{"formula": "TaNbN", "sg": "P4/nmm", "xc": "optB88-vdW", "remark": "doubtful: it includes the strain energy of another functional's geometry", "ΔH_f [eV atom⁻¹]": -0.98}
{"formula": "tetragonal BaLuTe2Br", "sg": "P4/mmm, no. 123", "xc": "LDA", "ΔH_f [eV atom⁻¹]": -1.60}
{"formula": "La3Au2Ga2", "sg": "C2/m", "xc": "GGA-PBEsol", "ΔH_f [eV atom⁻¹]": -0.67}
{"formula": "hexagonal Sn4SiC3", "sg": "P-6m2, no. 187", "xc": "MACE-MPA-0 (machine-learned potential)", "remark": "doubtful: it includes the strain energy of another functional's geometry", "ΔH_f [eV atom⁻¹]": 1.37}
{"formula": "orthorhombic YRuIr", "sg": "Imma, no. 74", "xc": "r²SCAN", "ΔH_f [eV atom⁻¹]": -0.63}
{"formula": "TiMnPtIn", "sg": "F-43m", "xc": "WC", "remark": "doubtful: it includes the strain energy of another functional's geometry", "ΔH_f [eV atom⁻¹]": -0.31}
{"formula": "tetragonal MgTaCo6", "sg": "P4/mmm, no. 123", "xc": "BLYP", "ΔH_f [eV atom⁻¹]": -0.06}
{"formula": "rhombohedral IrCo2NiGa4", "sg": "R-3m, no. 166", "xc": "HSE", "remark": "doubtful", "ΔH_f [eV atom⁻¹]": -0.44}
{"formula": "tetragonal W3Mo4", "sg": "I4/mmm, no. 139", "xc": "HSE", "ΔH_f [eV atom⁻¹]": 0.00}
{"formula": "CoNi2Sn3", "sg": "P-3m1", "xc": "AM05", "ΔH_f [eV atom⁻¹]": -0.03}
{"formula": "orthorhombic FeSn2", "sg": "Fddd, no. 70", "case": "spins ferromagnetic", "xc": "LDA", "remark": "doubtful: it includes the strain energy of another functional's geometry", "ΔH_f [eV atom⁻¹]": 0.02}
{"formula": "Mo3Hg", "sg": "Pm-3n", "xc": "GGA-PBEsol", "ΔH_f [eV atom⁻¹]": 0.30}
{"formula": "Sn2VS3Te3", "sg": "P3m1", "xc": "rev-vdW-DF2", "ΔH_f [eV atom⁻¹]": -0.35}
{"formula": "monoclinic MnRuSi2", "sg": "P2_1, no. 4", "xc": "PET-OMat-S (machine-learned potential)", "ΔH_f [eV atom⁻¹]": -0.52}
{"formula": "rhombohedral YSiO", "sg": "R-3m, no. 166", "xc": "SevenNet-0 (machine-learned potential)", "ΔH_f [eV atom⁻¹]": -2.16}
{"formula": "monoclinic BaRuO3", "sg": "P2_1/m, no. 11", "xc": "GGA-PBEsol", "ΔH_f [eV atom⁻¹]": -1.78}
{"formula": "hexagonal NbAu2", "sg": "P6/mmm, no. 191", "xc": "GGA-PBEsol", "ΔH_f [eV atom⁻¹]": -0.18}
{"formula": "Be2SnPbPAs3", "sg": "P1", "xc": "r²SCAN", "ΔH_f [eV atom⁻¹]": -0.19}
{"formula": "orthorhombic Pb2SeS3", "sg": "Cmmm, no. 65", "xc": "PET-MAD-S 1.6 (machine-learned potential)", "ΔH_f [eV atom⁻¹]": -0.41}
{"formula": "Re2MoS6", "case": "two-dimensional structure", "xc": "GGA-PBEsol", "ΔH_f [eV atom⁻¹]": -0.53}
{"formula": "trigonal Hf10Si6C", "sg": "P-31m, no. 162", "xc": "AM05", "remark": "doubtful: it includes the strain energy of another functional's geometry", "ΔH_f [eV atom⁻¹]": -0.90}
{"formula": "tetragonal MgPtGa", "sg": "I4mm, no. 107", "xc": "RPA@r2SCAN", "remark": "doubtful: it includes the strain energy of another functional's geometry", "ΔH_f [eV atom⁻¹]": -0.64}
{"formula": "AgH4C2N3Te2", "sg": "P21/c", "xc": "HSE06+D3(BJ)", "remark": "doubtful: it includes the strain energy of another functional's geometry", "ΔH_f [eV atom⁻¹]": 0.01}
{"formula": "NpB2Ge", "sg": "R-3m", "xc": "LDA", "ΔH_f [eV atom⁻¹]": 0.51}
{"formula": "orthorhombic CuAsTe3", "sg": "Cmc2_1, no. 36", "xc": "r²SCAN", "ΔH_f [eV atom⁻¹]": 0.01}
{"formula": "cubic Rh2AuGe", "sg": "Fm-3m, no. 225", "xc": "RPA@r2SCAN", "ΔH_f [eV atom⁻¹]": -0.13}
{"formula": "tetragonal CaRuO4", "sg": "I4_1/amd, no. 141", "xc": "HSE", "ΔH_f [eV atom⁻¹]": -1.61}
{"formula": "monoclinic NbMoCu2Al4", "sg": "C2, no. 5", "xc": "LDA", "remark": "doubtful: it includes the strain energy of another functional's geometry", "ΔH_f [eV atom⁻¹]": -0.16}
{"formula": "rhombohedral Y4Pd2ZnGa", "sg": "R-3m, no. 166", "xc": "PET-OMat-S (machine-learned potential)", "ΔH_f [eV atom⁻¹]": -0.67}
{"formula": "LuPo", "sg": "P63/mmc", "xc": "r²SCAN", "ΔH_f [eV atom⁻¹]": -0.84}
{"formula": "monoclinic C26H16S2", "sg": "P2_1/c, no. 14", "xc": "r2SCAN+D3(BJ)+SOC", "remark": "doubtful: it includes the strain energy of another functional's geometry", "ΔH_f [eV atom⁻¹]": -0.03}
{"formula": "orthorhombic TiRh6Al5", "sg": "Cmmm, no. 65", "xc": "optPBE-vdW", "ΔH_f [eV atom⁻¹]": -1.04}